Computed values

Formula & Space group & System & Method & Remark & Defect formation energy [eV] \\
\hline
HfTi$_7$Si$_8$ & No. 6 & neutral missing Ti atom (site 6 of 7), 32-atom cell, from the pure elements & r2SCAN+rVV10 & doubtful: it includes the strain energy of another functional's geometry & 3.61 \\
KAg3Se2 & C2/m & neutral Ag vacancy (next to 7 Ag and 3 Se), 36-atom cell, from the pure elements & PBE & - & 0.48 \\
Ga$_2$Al$_2$PSb$_3$ & No. 115 & neutral H interstitial defect, 32-atom cell, from the pure elements & PBE & doubtful: it includes the strain energy of another functional's geometry & 1.37 \\
GeSiO$_4$ & No. 82 & neutral missing Ge atom, 30-atom cell, from the pure elements & PET-OMat-S (machine-learned potential) & - & 9.52 \\